- unsupported (010) nanosheet comprising 6 cationic layers of orthorhombic Pca21-Hf0.5Zr0.5O2, polar axis c, Hf and Zr in alternate planes, 2×1 cell, bare, doped with 1 La for Hf and 1 interstitial H per 53 Å² cell, dopants in the outermost cation layer: LDA on r²SCAN+rVV10 geometries (remark: the same calculation in r2SCAN+rVV10 missed its lab check; the doped film is only metastable with the dopants in the middle; includes a lasting rearrangement of the host with the dopants in the middle) dopant segregation energy (mid-film reference, negative when segregation is favored) -1.513 eV per La